First-principles data

* CuAl<sub>2</sub> (I4/mcm, #140), random substitution of copper by palladium, 11.9 defects per 100 lattice sites, i.e. 36% of the Cu sublattice, static lattice, directionally averaged: LDA + Kubo-Greenwood on PBEsol geometries residual resistivity 9.0 μΩ cm, residual resistivity per defect concentration 0.76 μΩ cm per % of sites
* RhAl (Pm-3m, #221), random substitution of aluminum by silicon, 6.1 defects per 100 lattice sites, i.e. 12% of the Al sublattice, static lattice, directionally averaged: r2SCAN + Kubo-Greenwood on PBEsol geometries (remark: the extrapolation to zero broadening is over 20% unsure) residual resistivity 9.5 μΩ cm, residual resistivity per defect concentration 1.5 μΩ cm per % of sites